Calculated properties

At the HSE06 level, La2SbSe (space group R-3m) shows a D(E) averaged from about 0.4 eV below to about 0.4 eV above EF of 0.327 states/eV per atom. According to WC, Zr2NbNi4Si4 (space group Imm2) has a D(E) averaged from about 0.4 eV below to about 0.4 eV above EF of 0.520 states/eV per atom. According to HSE12, NbMoWReSe8 (space group Pmm2, #25) has a D(E) averaged from about 0.4 eV below to about 0.4 eV above EF of 0.246 states/eV per atom. According to PBEsol, indium titanium aluminum antimonide (In2Ti2Al3Sb7) (space group R3m, #160) has a D(E) averaged from about 0.4 eV below to about 0.4 eV above EF of 0.402 states/eV per atom, a spin polarization P close to the Fermi level of -3.17 % and a largest local spin magnetic moment μ_spin of 0.221 Bohr magnetons. According to r2SCAN, Ga5Al3N7As (space group P3m1, #156) has a D(E) averaged from about 0.4 eV below to about 0.4 eV above EF of 0.077 states/eV per atom. At the TASK level, Ga5Sb3N7As (space group P3m1, #156) shows a D(E) averaged from about 0.4 eV below to about 0.4 eV above EF of 0.294 states/eV per atom. At the r2SCAN level, niobium cobalt germanide (NbCoGe) (space group Pnma, #62) shows a D(E) averaged from about 0.4 eV below to about 0.4 eV above EF of 0.538 states/eV per atom. According to GFN1-xTB (tight binding), InB6N4As3 (space group Imm2, #44) (under biaxial strain of -2.4% in the (010) plane, other dimensions fixed) has a D(E) averaged from about 0.4 eV below to about 0.4 eV above EF of 0.067 states/eV per atom. At the OFR2 level, La2Ni2O5 (space group Pbam) shows a D(E) averaged from about 0.4 eV below to about 0.4 eV above EF of 0.368 states/eV per atom. At the HSE06 level, Ti3B2O (space group C2/c, #15) shows a D(E) averaged from about 0.4 eV below to about 0.4 eV above EF of 0.176 states/eV per atom. According to PBEsol, niobium platinum germanide (NbPtGe) (space group Pnma, #62) has a D(E) averaged from about 0.4 eV below to about 0.4 eV above EF of 0.642 states/eV per atom, a modulus of rigidity (Hill average) of 65.19 GPa, a Young's modulus E in the Hill approximation of 177.6 GPa, a Poisson's ratio (Voigt–Reuss–Hill average) of 0.363, a longitudinal wave velocity of the polycrystalline aggregate of 4.882 km s⁻¹ and a vt (polycrystal) of 2.267 km s⁻¹. According to HSE06, titanium cobalt germanide (TiCo6Ge6) (space group P6/mmm, #191) has a D(E) averaged from about 0.4 eV below to about 0.4 eV above EF of 0.294 states/eV per atom. According to r2SCAN, hafnium zirconium boride (HfZrB) (space group P2/m, #10) (under biaxial strain of -0.8% in the (001) plane) has a D(E) averaged from about 0.4 eV below to about 0.4 eV above EF of 0.563 states/eV per atom, an energy difference ΔE with respect to the unstrained lattice of 2.179 meV/atom and an average in-plane stress (tensile positive) of -2.644 GPa. According to HSE06, Ge3Si2C (space group P3m1) (+3% uniaxial strain along [0001]) has a D(E) averaged from about 0.4 eV below to about 0.4 eV above EF of 0.074 states/eV per atom. At the PBEsol level, intermetallic Nb2IrCo (space group R-3m, #166) (remark: doubtful) shows a D(E) averaged from about 0.4 eV below to about 0.4 eV above EF of 1.466 states/eV per atom. According to r2SCAN, intermetallic TaMo6Cr (space group C2/m, #12) (ordered C2/m structure) has a D(E) averaged from about 0.4 eV below to about 0.4 eV above EF of 0.528 states/eV per atom and an E − E(Cmmm ordering) of -10.66 meV/atom. According to MS1, intermetallic CoPt3Al12 (space group P4/mmm, #123) (under biaxial strain of -0.75% in the (001) plane) has a D(E) averaged from about 0.4 eV below to about 0.4 eV above EF of 0.393 states/eV per atom, an energy difference ΔE with respect to the unstrained lattice of 1.493 meV/atom and an average in-plane stress (tensile positive) of -2.178 GPa. At the PBEsol level, Si5NbAl2C4 (space group P3m1, #156) shows a D(E) averaged from about 0.4 eV below to about 0.4 eV above EF of 0.287 states/eV per atom. At the SCAN+rVV10 level, intermetallic MgScCuZn (space group F-43m, #216) shows a D(E) averaged from about 0.4 eV below to about 0.4 eV above EF of 0.500 states/eV per atom. At the PBEsol level, lutetium nickel germanide (LuNi2Ge2) (space group I4/mmm, #139) shows a D(E) averaged from about 0.4 eV below to about 0.4 eV above EF of 0.664 states/eV per atom. At the vdW-DF level, Ti5Pb3 (space group P63/mcm) (+2.4% uniaxial strain along [0001], other dimensions held) shows a D(E) averaged from about 0.4 eV below to about 0.4 eV above EF of 1.106 states/eV per atom. According to r2SCAN+rVV10, intermetallic NbNi2Al8 (space group Immm, #71) (under biaxial strain of +1.5% in the (100) plane) (remark: doubtful: the average over energy may be far from the value at the Fermi level itself, and can even change the other way) has a D(E) averaged from about 0.4 eV below to about 0.4 eV above EF of 0.293 states/eV per atom. According to LDA, Nb2SSeTe2 (space group P3m1) (P3m1 order with 27% unlike pairs) has a D(E) averaged from about 0.4 eV below to about 0.4 eV above EF of 0.800 states/eV per atom. According to PBEsol, intermetallic FePdPt2Ni4 (space group P-4m2, #115) (pressure: 6 GPa) has a D(E) averaged from about 0.4 eV below to about 0.4 eV above EF of 1.195 states/eV per atom, a spin polarization P close to the Fermi level of -37.33 % and a largest local spin magnetic moment μ_spin of 2.859 Bohr magnetons.